Computed values

At the RPBE + transition-state theory with a kT/h prefactor level, Si dangling bond back-bonded to two Si and one O near the interface of the HfO$_{2}$/SiO$_{2}$/Si(001) stack (0.5 Å into the Si from interface 4, the lower (001) face of Si against SiO2, total charge 0, reaction: Si• + H2 → Si-H + H) (remark: one path at one site in one model; the released atom ends up bonded, not free; the same calculation in HSE06 missed its lab check) shows an order of magnitude, log10(k/s⁻¹), of the forward rate with zero-point vibrational energy correction at 125 °C of 1.3 and an order of magnitude, log10(k/s⁻¹), of the forward rate with zero-point vibrational energy correction at 400 °C of 6.3.